Simulation summary

In the lab, bulk Sc2S3 (Fddd) shows a band gap of 2.8 eV. The (100) face of scandium sulfide (Sc₂S₃) (Fddd) (3.7 Å thick) was studied in HSEsol, where its theoretical lowest direct bandgap equals 2.872 eV.
Within revTPSS, pyrochlore Lu2Ti2O7 (Fd-3m) is found to have a formation energy of -3.33 eV atom⁻¹.